r2SCAN+rVV10 gives Al substituting for N in CuBC4N4 (P-43m) (1 in 16) a cell spin magnetic moment of 2 Bohr magnetons and a highest spin moment of any atom of 0.777 Bohr magnetons.
DFT-r2SCAN predicts that a vanadium-for-Sn substitution in Zn<sub>2</sub>SnSe<sub>4</sub> (I-4, tetragonal) (1 in 5) has a cell spin magnetic moment of 1 Bohr magnetons and a highest spin moment of any atom of 1.124 Bohr magnetons.